First-principles data

* β-Si3N4 [P63/m], Sn on Si's site, charge -2, Sn relaxed off the site, like an interstitial beside a vacancy, no free-carrier scattering, 1e20 defects/cm³, averaged over directions: PBEsol (partly with r²SCAN force constants) + T-matrix and Boltzmann transport (remark: the same calculation in r2SCAN missed its lab check on dopants that give free carriers; the defect's scattering is probably a little low; this method makes the pure crystal's conductivity far too high) 300 K lattice thermal conductivity with phonon MFPs boundary-limited to 20 nm 14.8 W m⁻¹ K⁻¹, 300 K lattice thermal conductivity with phonon MFPs boundary-limited to 100 nm 25.0 W m⁻¹ K⁻¹, 300 K lattice thermal conductivity with phonon MFPs boundary-limited to 1000 nm 36.8 W m⁻¹ K⁻¹
* B2 LuAu [Pm-3m]: RPBE + Boltzmann transport with electron-phonon scattering (remark: the same calculation in r2SCAN missed its lab check) intrinsic (phonon-limited) resistivity ρ at 295 K 16.2 uOhm cm, λ_mfp at 295 K, from ρλ/ρe-ph 7.22 nm
* clean cobalt (0001) surface, reaction Ru(C6H6)(chd) → C12H13Ru* + H* (by C-H scission; Ru(C6H6)(chd) = (benzene)(1,3-cyclohexadiene)ruthenium), 0.84 nm² cell, gas at 10 Pa: transition-state theory on rev-vdW-DF2//r²SCAN+rVV10 (remark: this method missed its lab check on sticking probabilities; a higher saddle may lie on the way; assumes that the H is carried off; crowded by its periodic images; the adsorbed molecule has a nearly broken bond) base-10 logarithm of the per-site net rate in s⁻¹ at 150 °C, assuming no competing reactions 0.8, base-10 logarithm of the per-site net rate in s⁻¹ at 250 °C, assuming no competing reactions 3.1, base-10 logarithm of the per-site net rate in s⁻¹ at 350 °C, assuming no competing reactions 4.0, base-10 logarithm of the per-site net rate in s⁻¹ at 450 °C, assuming no competing reactions 4.1
* amorphous Ga2O3, O atom (bonded to 3 Ga; 2.46 Å from the defect) at an O vacancy holding two H (charge 0; as two H on metals; the missing O was bonded to 3 Ga; nearest metals Ga at 1.7 Å, Ga at 1.9 Å, Ga at 2.1 Å, Ga at 2.9 Å and Ga at 3.2 Å): LAK on r²SCAN geometries (remark: such values missed their lab check; a learned potential made the glass) nuclear quadrupole coupling constant C_Q of ¹⁷O 3.25 MHz
* silicon (100) surface, 2×1 dimer reconstruction, with one hydrogen atom on each dimer atom, inhibitor layer of ethanol (bound by EtOH → C2H5O* + H*, opening a bond of the surface), 1.18 nm² cell: ωB97M-V//r²SCAN+rVV10 (remark: r2SCAN+rVV10 missed its lab check on layers' densities and losses; this layer may not form) reaction energy per added molecule from 0 to 0.8 per nm² -1.07 eV, reaction energy per added molecule from 0.8 to 1.7 per nm² -1.26 eV, reaction energy per added molecule from 1.7 to 2.5 per nm² -0.65 eV, reaction energy per added molecule from 2.5 to 3.4 per nm² -0.71 eV
* bare TiN(100) slab, bis(cyclopentadienyl)ruthenium adsorbed on a full inhibitor layer of acetylacetone (enol) (bound by Hacac → C5H7O2* + ½ H2; 3.4 per nm²), 1.78 nm² cell, gas at 10 Pa: transition-state theory on optB88-vdW//r²SCAN+rVV10 (remark: not checked against measurements; with estimated vibrations) log10 of the equilibrium fractional coverage by the intact molecule at 250 °C, ignoring reactions -6.3
* the gas-phase reaction Al(OtBu)3 + HF → AlF(OtBu)2 + tBuOH: ωB97M(2)//PBE0-D3(BJ) (remark: not checked against measurements) molar enthalpy of reaction, Δ_rH_m, at 298 K -40.3 kJ mol⁻¹
* glassy Ni50Zr50, without spin: r2SCAN (remark: not checked against measurements; a learned potential made the glass; rough, from one cell) bulk modulus 140 GPa